Calculated properties

According to r2SCAN, portlandite (CaH2O2) has a calculated band gap of 5.02 eV.

According to PBEsol, Hf3TaCu4 [P4/mmm] has a volume of 15.8 Å³/atom.

According to PBEsol, IrRh2Pt12 [I4/m] (at 10 GPa) has a reflectance at 589 nm of 78.45 %, a refractive index at 589 nm of 2.092, an extinction coefficient at 589 nm of 5.411, a refractive index at 193 nm of 1.105 and an extinction coefficient at 193 nm of 1.427.

According to r2SCAN, ordered Nb0.75Ta0.25Co [P4/mmm] has an elastic constant C33 of 305.9 GPa, an elastic constant C44 of 98.69 GPa, a largest spin moment on one atom of 1.694 μB, a Poisson's ratio (Hill average) of 0.308, a longitudinal speed of sound in a polycrystal of 5.713 km/s and a transverse speed of sound in a polycrystal of 3.011 km/s.

At the PBEsol level, Cd2GeS4 [I-42m] shows an elastic Debye temperature of 215.4 K.

According to MACE-MPA-0 (machine-learned potential), Ni4Ag3In3 [P2/m] (remark: without LO-TO splitting) has a highest zone-center phonon of 196 cm-1.

At the HSE06 level, LaNi [P63/mmc] shows a density of states within about 0.2 eV of the Fermi level of 0.665 states/eV per atom and a mean Fermi velocity of 4.808 10⁵ m/s.

At the r2SCAN level, ordered SrTe0.75S0.25 [Pm-3m] (uniaxial strain ε = +1% along [001]) shows a volume of 35.8 Å³/atom.

At the MACE-MPA-0 (machine-learned potential) level, Co3In2 [P4/mmm] shows an elastic constant C44 of 87.69 GPa, a Poisson's ratio (Hill average) of 0.321, a longitudinal speed of sound in a polycrystal of 4.675 km/s, a transverse speed of sound in a polycrystal of 2.400 km/s and an elastic Debye temperature of 328.5 K.

According to PBEsol, BaAu2AlSn [P4/nmm] (at 0.5 GPa) has a density of states within about 0.2 eV of the Fermi level of 0.563 states/eV per atom.

According to PBEsol, In2GaAl2Sb5 [I-4m2] has a lowest optical phonon at the zone centre (negative if imaginary) of 32.39 cm⁻¹.

According to r2SCAN, V2MoAl [P42/mmc] has a volume of 14.2 Å³/atom.

According to PET-OMat-S (machine-learned potential), Sc2TiZnN [P4/mmm] (uniaxial strain ε = -1.5% along [001]) has an energy relative to the unstrained cell of 2.634 meV/atom and a uniaxial stress, positive in tension of -3.474 GPa.

According to BLYP, In5SiS4 [I4/m] (on the lattice of Sc5SiS4) has a calculated band gap of 0.00 eV.

According to SevenNet-l3i5 (machine-learned potential), TaNbBi2P2 [Pm] (remark: doubtful: it relaxed to a cell whose proportions differ from the given one's by over 8%; without LO-TO splitting) has a highest zone-center phonon of 361 cm-1.

According to r2SCAN, marcasite RhN2 (uniaxial strain ε = +1.6% along [010]) has a density of states within about 0.2 eV of the Fermi level of 0.520 states/eV per atom, an energy relative to the unstrained cell of 4.065 meV/atom and a uniaxial stress, positive in tension of 9.150 GPa.